[optPBE-vdW] KCO2H in Cmcm, +1% biaxial strain in the (100) plane: directionally averaged hole effective mass (harmonic mean) = 2.839 m0, energy difference ΔE with respect to the unstrained lattice = 0.078 meV atom⁻¹, direction-averaged in-plane stress σip (positive for tension) = 0.329 GPa
[GGA-PBEsol] Sr4SeTe3 in Cmmm, -2.4% uniaxial strain along [100]: directionally averaged hole effective mass (harmonic mean) = 0.339 m0, energy difference ΔE with respect to the unstrained lattice = 3.089 meV atom⁻¹, uniaxial stress (tension positive) = -1.214 GPa
[rVV10] SnAt2 in R-3m: directionally averaged hole effective mass (harmonic mean) = 0.334 m0, modulus of rigidity (Hill average) = 7.51 GPa, E_VRH = 19.79 GPa, elastic constant C11 = 28.56 GPa, elastic constant C12 = 12.86 GPa
[r2SCAN+D3(BJ)] C30H36Br2N2O4 in P-1 (remark: doubtful: the cell isn't fully relaxed): directionally averaged hole effective mass (harmonic mean) = 3.292 m0
[SOGGA11] C12H8AgN5O3 in C2, at 4.5 GPa (remark: doubtful): directionally averaged hole effective mass (harmonic mean) = 4.224 m0
[r²SCAN] Al5In2P6As in R3m: directionally averaged hole effective mass (harmonic mean) = 0.427 m0
[LDA] C2H9N4Te4P in Cc, at 2.5 GPa: directionally averaged hole effective mass (harmonic mean) = 0.883 m0
[r²SCAN] Ga2CdZnCu2S6 in P1: directionally averaged hole effective mass (harmonic mean) = 0.491 m0
[rSCAN] tetragonal SiS2, at 3 GPa: directionally averaged hole effective mass (harmonic mean) = 0.990 m0
[rVV10] C7H4Br2O in P21/m, +1.5% biaxial strain in the (010) plane: directionally averaged hole effective mass (harmonic mean) = 1.285 m0, energy difference ΔE with respect to the unstrained lattice = 0.623 meV atom⁻¹, direction-averaged in-plane stress σip (positive for tension) = 0.473 GPa
[MS0] Ti2Hg3Rb2S8 in P-1: directionally averaged hole effective mass (harmonic mean) = 1.268 m0
[LDA] CaOF in C2/m, +1.2% biaxial strain in the (001) plane (remark: doubtful): directionally averaged hole effective mass (harmonic mean) = 7.131 m0
[r²SCAN] cubic TaBiBa2O6, at 5 GPa: directionally averaged hole effective mass (harmonic mean) = 0.350 m0
[r²SCAN] V2Mg3O8 in Cmce: directionally averaged hole effective mass (harmonic mean) = 3.561 m0
[GGA-PBEsol] NiBaO3 in P63mc: directionally averaged hole effective mass (harmonic mean) = 2.011 m0
[GGA-PBEsol] Cd2K2STeSe in Cm, +1.5% biaxial strain in the (001) plane, other dimensions held (remark: doubtful): directionally averaged hole effective mass (harmonic mean) = 0.487 m0
[r²SCAN] Mn2Cd2SSe3 in P1, +2.4% uniaxial strain along [001]: directionally averaged hole effective mass (harmonic mean) = 0.692 m0, largest local magnetic moment (spin contribution) = 4.396 μ_B, energy difference ΔE with respect to the unstrained lattice = 2.086 meV atom⁻¹, uniaxial stress (tension positive) = 1.104 GPa
[HSE] PtLa4O8 in Cmmm, at 3 GPa (remark: doubtful): directionally averaged hole effective mass (harmonic mean) = 4.660 m0
[GGA-PBEsol] Al2ScLaO6 in P4/mmm, +0.75% shear strain between [100] and [001]: directionally averaged hole effective mass (harmonic mean) = 0.765 m0, energy difference ΔE with respect to the unstrained lattice = 0.223 meV atom⁻¹, stress in shear = 0.961 GPa
[r2SCAN+D3(BJ)] CBr4 phase II (remark: doubtful): directionally averaged hole effective mass (harmonic mean) = 5.906 m0
[r²SCAN] Bi3Ag4SbO4S4 in I4mm: directionally averaged hole effective mass (harmonic mean) = 0.535 m0
[GFN1-xTB (tight binding)] open-framework Si (Si24) in Cmcm, +0.8% uniaxial strain along [001]: directionally averaged hole effective mass (harmonic mean) = 0.449 m0, energy difference ΔE with respect to the unstrained lattice = 0.437 meV atom⁻¹, uniaxial stress (tension positive) = 0.738 GPa; vs lab value: unstrained Si (Fd-3m): hole mass 0.49 m_e (300 K)
[r²SCAN] Zn3Cd2MgTe6 in Cm: directionally averaged hole effective mass (harmonic mean) = 0.270 m0
[AM05] Lu2SSe2 in Immm, -1% uniaxial strain along [001]: directionally averaged hole effective mass (harmonic mean) = 0.329 m0
[r²SCAN] Pb5Cd3O8 in Cm: directionally averaged hole effective mass (harmonic mean) = 0.826 m0
[r²SCAN] FeLiBr2I2 in C2 (remark: doubtful): directionally averaged hole effective mass (harmonic mean) = 1.974 m0
[GGA-PBEsol] AlGa7N8 in Cm: directionally averaged hole effective mass (harmonic mean) = 0.527 m0
[optB88-vdW] C6H18BGaO in P21/c, at 2 GPa: directionally averaged hole effective mass (harmonic mean) = 3.576 m0
[LAK] TaCs4Sb3N8 in P-4: directionally averaged hole effective mass (harmonic mean) = 1.258 m0
[GGA-PBEsol] IrTiLiSi in F-43m: directionally averaged hole effective mass (harmonic mean) = 0.827 m0, modulus of rigidity (Hill average) = 100.5 GPa, E_VRH = 255.1 GPa, elastic constant C11 = 264.3 GPa, elastic constant C12 = 145.2 GPa
[GGA-PBEsol] GaScO3 in P63/mmc, on the lattice of ScInO3: directionally averaged hole effective mass (harmonic mean) = 0.519 m0
[r²SCAN] SiGe in P-6m2: directionally averaged hole effective mass (harmonic mean) = 0.192 m0